Computed values

| crystal | space group | system | theory | result |
|---|---|---|---|---|
| In2O3: In2O3 with 3 O and 1 H added, in charge state −1, structure 094b22 | - | - | PBEsol | energy relative to the initial configuration -0.23 eV |
| LaNiGeSi | Cmcm | (110) surface plane | PET-MAD (on structures that it relaxed, not DFT) | MLIP activation barrier Ea for H2 dissociation from the gas phase at MLIP-optimized geometries 0.00 eV; MLIP activation barrier Ea for dissociation of adsorbed H2 at MLIP-optimized geometries 0.06 eV |
| LaRhSi (lanthanum rhodium silicide) | P213 | (110) surface plane | RPBE | non-dissociative N2 adsorption energy with the RPBE functional -0.44 eV |
| BaCa2Mg3Si3 (barium calcium magnesium silicide) | P4/nmm | - | PBE | calculated bandgap 0.00 eV |
| Sr2Ir | Fm-3m | (331) surface | PBE | specific surface energy 0.54 J/m^2 |
| BaLa4InN4 (barium lanthanum indium nitride) | Cmmm | - | PBE | volume 22.8 Å³/atom |
| CaAc2PtGe2 (calcium actinium platinum germanide) | Pnma | spin-restricted | r2SCAN | volume 28.4 Å³/atom |
| La3SnC | Pm-3m | (100) surface | r2SCAN+rVV10 | specific surface energy 0.90 J/m^2 |
| Pb2SnO6 (lead tin oxide) | P-31m | - | HSE06 | calculated smallest direct gap 2.02 eV |
| TlPb2Cl7 (thallium lead chloride) | P21/m | (001) surface plane | r2SCAN+rVV10 | semilocal ionization energy 8.21 eV; χ (semilocal DFT) 5.89 eV |
| Y2PI2 | P-3m1 | - | vdW-DF3-opt2 | D_calc 5.10 g/cm^3; formation energy ΔEcp relative to the most competing phases -97 meV/atom; density of states at the Fermi energy 0.29 per eV per atom |
| Zr-Co-Au compound Zr2CoAu2 | I4/mmm | - | LDA | magnetic moment per atom 0.00 Bohr magnetons per atom |
| TlBi2CuSe4 (thallium bismuth copper selenide) | R3m | - | HSE06 | calculated smallest direct gap 0.76 eV |
| KHf3Sb2 (potassium hafnium antimonide) | P4/mmm | (001) surface plane | r2SCAN+rVV10 | work function 1.90 eV |
| Ba3S2F2 | R-3m | - | r2SCAN+rVV10 | D_calc 4.53 g/cm^3; formation energy ΔEcp relative to the most competing phases 14 meV/atom; cohesive energy (E_coh) 5.28 eV atom⁻¹ |
| K6SbCl3 | Pmn21 | - | r2SCAN+rVV10 | D_calc 2.06 g/cm^3; formation energy ΔEcp relative to the most competing phases 85 meV/atom; cohesive energy (E_coh) 2.74 eV atom⁻¹ |